H3PO4-assisted hydrolysis of the Si-O bond in the Si(CH2CH2CF3)(CH3)2-OSiH3 cluster model of a silylated oxide or low-k film, in aqueous solution, 3 additional explicit water molecules, 1 M etchant, direct pathway without adduct formation by B3LYP-D4/C-PCM (remark: this method missed its lab check) => ΔG(lower → upper point) at T = 25 °C using the barrier-determining pair from ωB97M-V 108.8 kJ mol⁻¹
dissociation of Rh(CH2CHCH2)(CO)2* into Rh(CO)2* and CH2CHCH2* on the Al/Rh-terminated RhAl(110) surface precovered with 15.8 Rh atoms per nm², in-plane cell area 1.01 nm² by rev-vdW-DF2 (remark: this method missed its lab check on clean surfaces' barriers; the saddle is mainly another motion than the bond's breaking; it binds differently on the clean surface) => transition-state destabilization relative to the clean surface, both energies referenced to the gas (positive = less stable) 0.02 eV
hydroxyl-covered monoclinic ZrO2(-111) with 4.5 bridged OH groups per nm², band of the bend of OH bonded to two Zr (the lower in wavenumber of 2 such; one mode per cell) at the reacting site before the step O-H* + O-HfCl3* → (O)2HfCl2* + HCl (earlier: HfCl4 binds at O-H and loses Cl as HCl), in-plane cell area of 1.3 nm² by rev-vdW-DF2 (remark: such values missed their lab check in r2SCAN+rVV10) => harmonic wavenumber 709 cm-1
In dangling bond (back-bonded to two As and one O) near the Al2O3/In-terminated InAs(001) interface, 0.7 Å into the InAs from interface 2, the lower cation-terminated (001) face of InAs against Al2O3, total charge 0, reaction: In• + H2O → In-OH + H by HSE (remark: one path at one site in one model; the released atom ends up bonded, not free; an end point may not be fully relaxed; the products have a lower arrangement; not checked against measurements) => final-state energy relative to the isolated neutral dangling bond and gas-phase H2O 1.94 eV
amorphous In-Ga-Zn oxide (In:Ga:Zn = 1:3:2), O atom (bonded to 2 Ga and 1 Zn; 3.95 Å from the defect) at interstitial H (charge +1; as a hydroxyl; nearest metals Zn at 2.3 Å, In at 2.6 Å, Ga at 2.8 Å, Zn at 2.9 Å and Ga at 2.9 Å) by HSE06 on r2SCAN geometries (remark: such values missed their lab check; a learned potential made the glass; includes a lasting rearrangement of the glass) => C_Q(¹⁷O) -3.12 MHz
Ga1 N1, complex formed by a gallium vacancy and fluorine at an interstitial site, μ_tot(q = +1) = 1 μB, μ_tot(q = 0) = 2 μB by DD-r2SCAN (remark: the spin is unsure; may be a broken-symmetry spin state; the same atoms are lower as another defect) => mass-weighted structural difference ΔQ = (Σ mi ΔR_i²)^½ between charge states +1 and 0 2.05 amu^½ Å, largest atom displacement on changing charge state, +1/0 0.22 angstrom
OH-terminated α-cristobalite SiO2(101) with 4.9 single Si-OH groups per nm², band of the bend of OH bonded to Si (mixed with the Si-O stretch of OH bonded to Si; motion of the slab's own bonds; the 3rd highest in wavenumber of 3 such; one mode per cell) at the reacting site after the step O-Ru(C5H5)(CO)2* + H2O → O-Ru(OH)(CO)2* + CpH (earlier: RuCpEt(CO)2 binds at O-H and loses Et as C2H6), in-plane cell area of 1.6 nm² by r2SCAN+rVV10 (remark: the product may have lower forms) => portion of the band attributable to the stated motion 61 %
F-terminated Si(100)-(2×1) (one F per dimer atom), one impact of a neutral 25 eV Cl atom, 0° incidence (along the normal), aimed 0.1 Å from the top Si atom, passing an F 1.5 Å above the top at 0.59 Å and an Si at the top at 0.10 Å, slab temperature 0 K, at the time the force on the projectile peaks by RPBE on r2SCAN geometries (remark: not checked against measurements; one trajectory, not a mean) => potential energy V (zero for the slab at rest with the projectile far away) 8.42 eV
hexagonal La2O3 with a bare (0001) surface, C atom (bonded to 3 H and Si; one of 3 alike) of intact adsorbed SiMe3(NMe2), 0.83 nm⁻² coverage by HSE06 ΔSCF on r2SCAN+rVV10 geometries (remark: not checked against measurements; a little less sure, as it converged slowly) => C 1s binding energy shift vs. C bound to 3 H and Si in gas-phase DMATMS -0.68 eV
rutile GeO2 [P42/mnm], Si on Ge's site next to a vacancy of Ge, charge -2, spin 1, about C1 symmetry by HSE => total germanium spin population -0.03 electrons, total oxygen spin population 2.04 electrons, total silicon spin population -0.01 electrons
non-crystalline InGaZnO4 formed by cooling at 3 kelvin per picosecond, Ga atom (bonded to 5 O; 3.49 Å from the defect) at an O vacancy with one H 2.9 Å away (charge -1; as H on metal; the missing O was bonded to 3 In; the metals nearest to the vacant site are In at 1.9 Å, In at 1.9 Å, In at 2.0 Å, Zn at 2.9 Å and Ga at 3.5 Å) by r²SCAN (remark: not checked against measurements; a learned potential made the glass; metals trap two of the electrons, and in HSE06 such forms are almost never as stable as charge +1; includes a lasting rearrangement of the glass; without the cell's charged background, about 0.2 eV higher per unit of positive charge; with the core hole its sign may differ) => initial-state Ga 1s core-level binding energy shift relative to the Ga average in the defect-free film 0.15 eV, initial-state gallium 1s core-electron binding energy minus that of the same atom without the defect -0.08 eV
non-polar orthorhombic (Pbcn) HfO2 with Ca on 3.12% of the cation sites, compensating vacancies on 1.56% of the O sites and uncompensated vacancies on 3.12% of the O sites, stress-free, one quasi-random Hf31CaO61 cell by HSE06 on r2SCAN+rVV10 geometries (remark: not checked against measurements) => energy relative to the polar orthorhombic Pca2_1 phase 43.2 meV per formula unit
amorphous In-Ga mixed oxide with a molar In-to-Ga ratio of 2:1, In atom (bonded to 5 O and 1 H; to 6 O without the defect; 2.20 Å from the defect) at an O vacancy holding two H (charge 0; as two H on metals; the missing O was bonded to 2 In and 2 Ga; nearest metals Ga at 2.0 Å, Ga at 2.0 Å, In at 2.6 Å, In at 2.6 Å and Ga at 3.5 Å) by r²SCAN (remark: such values missed their lab check, which had only other elements; a learned potential made the glass) => ¹¹⁵In C_Q -233 MHz, asymmetry ηQ of the quadrupole coupling tensor 0.63
4H-SiC [P63mc, no. 186], beryllium dopant on a silicon site, 4H polytype, charge -1, spin 1/2, on the hexagonal site of Si, about Cs symmetry, nucleus: Si with 4 C at 1.86 to 1.90 Å, 1.86 Å from the atom with the most spin by HSE (remark: the isotropic part lacks core polarization) => isotropic hyperfine constant a(²⁹Si) 25.3 MHz, anisotropic part b of the silicon-29 hyperfine interaction (where A∥ = a + 2b) 0.59 MHz
reaction Cu(hfac)(cod)(g) + 11/2 O3(g) → Cu(s) + cod(g) + 5/4 CF4(g) + 15/4 CO2(g) + 11/2 O2(g) + HF(g), cod: 1,5-cyclooctadiene, hfac: hexafluoroacetylacetonate by ωB97M(2) with measured sublimation enthalpies (remark: the same calculation in ωB97M-V missed its lab check) => reaction enthalpy at 298 K -23.17 eV
Ru1 Si1 [Pm-3m, no. 221], gold at an interstitial site by PBEsol on r2SCAN geometries (remark: not checked against measurements; it pushes an atom of Si off its site) => solution energy of Au relative to bulk Au 8.47 eV
reaction NiCp(NO)* → Ni(NO)* + (Cp)* on Ni/Si-terminated NiSi(111) precovered with 1.9 (Cp) per nm², in-plane cell area 1.54 nm² by RPBE//rev-vdW-DF2 (remark: the surface itself rearranges; only an estimate, as no saddle converged; the clean surface's cell may differ in width) => transition-state destabilization relative to the clean surface, both energies referenced to the gas (positive = less stable) 0.26 eV
conversion of adsorbed Rh(acac)3 into adsorbed Rh(CH3C(O)CHC(CH2)O)(acac)2 plus adsorbed H on Rh(211) covered beforehand with 11.2 B per nm², 1.78 nm² cell, acac: acetylacetonate by harmonic transition-state theory on rev-vdW-DF2 (remark: this method missed its lab check on clean surfaces' barriers; may be too fast, as any rise to the separated fragments isn't counted) => log10 of the reactive sticking coefficient at 300 °C 0.0
a-In–Ga–Zn–O with cation ratio In:Ga:Zn = 2:3:1, O atom (bonded to 1 In and 2 Ga; 2.86 Å from the defect) at interstitial H (charge -1; as a hydroxyl; nearest metals Ga at 2.4 Å, Ga at 2.5 Å, In at 2.6 Å, Ga at 2.8 Å and In at 3.2 Å) by r²SCAN (remark: not checked against measurements; a learned potential made the glass; the structure isn't a minimum in HSE06; metals trap two of the electrons, and in HSE06 such forms are almost never as stable as charge +1; without the cell's charged background, about 0.2 eV higher per unit of positive charge; with the core hole its sign may differ) => initial-state O 1s core-level binding energy shift relative to the O average in the defect-free film -0.01 eV, initial-state oxygen 1s core-electron binding energy minus that of the same atom without the defect -0.10 eV
amorphous Ga-Zn mixed oxide with a molar Ga-to-Zn ratio of 1:5, Zn atom (neighbours O at 2.00, 2.00, 2.03 and 2.08 Å; nearest metal Zn at 2.91 Å; 3.36 Å from the defect) at an O vacancy holding one H (charge 0; as H on metal; the missing O was bonded to 2 Ga and 1 Zn; nearest metals Ga at 1.7 Å, Zn at 2.0 Å, Ga at 2.9 Å, Zn at 3.0 Å and Zn at 3.3 Å) by LAK on r2SCAN geometries (remark: not checked against measurements; a learned potential made the glass; it may ionize in a larger cell; the isotropic part lacks core polarization; this form is never the stable one in HSE06) => zinc-67 isotropic hyperfine constant 34.3 MHz, smallest-magnitude principal value of the ⁶⁷Zn hyperfine tensor 30.1 MHz, ⁶⁷Zn hyperfine coupling Ayy (intermediate-magnitude principal value) 33.9 MHz, principal value of A(⁶⁷Zn) with the largest magnitude 39.0 MHz
additional Cl atom in a-Ta50C25N25, results from individual cells averaged by r²SCAN (remark: not checked against measurements; a learned potential made the glass) => zero-point correction to the activation energy of permeation from Cl2 gas 0.03 eV
clean MgO(100), C atom (in a molecule with no bond to the surface; bonded to 3 H and Si; one of 6 alike) of intact adsorbed SiMe3(NHSiMe3), 0.71 nm⁻² coverage by r2SCAN ΔSCF on r2SCAN+rVV10 geometries (remark: its lab check passed, but had no case like this) => BE(C 1s) relative to E_vac of the surface prior to adsorption (single-line experimental calibration) 288.83 eV
a single W adatom on Ta(110) with Pd in a quarter of its top layer by transition-state theory on r2SCAN+rVV10 (remark: not checked against measurements; the added element's arrangement is assumed; the prefactor is assumed, and may be tenfold off) => Γex per path for adatom exchange with a surface atom at 25 °C 0.00010 s⁻¹, Γex per path for adatom exchange with a surface atom at 100 °C 0.21 s⁻¹, Γex per path for adatom exchange with a surface atom at 250 °C 1300 s⁻¹, Γex per path for adatom exchange with a surface atom at 400 °C 170000 s⁻¹
aqueous reaction of HF with B(OH)2-OSi(OH)3 (a model cluster for borosilicate glass) that breaks the B–O bond, 4 extra explicit H2O, [etchant] = 1 M, associative pathway by ωB97M-V/SMD//B3LYP-D4 (remark: this method missed its lab check) => ΔG(separated reactants → product complex) at 25 °C 16.6 kJ mol⁻¹